Calculations on VMnAs (P4/nmm) with DFT-r2SCAN yield a rms displacement at 298 K (V, c) of 0.061 Å, a rms displacement at 298 K (V, perpendicular to c) of 0.082 Å, a rms displacement at 298 K (Mn, c) of 0.075 Å, a rms displacement at 298 K (Mn, perpendicular to c) of 0.098 Å, a rms displacement at 298 K (As, c) of 0.065 Å and a rms displacement at 298 K (As, perpendicular to c) of 0.080 Å.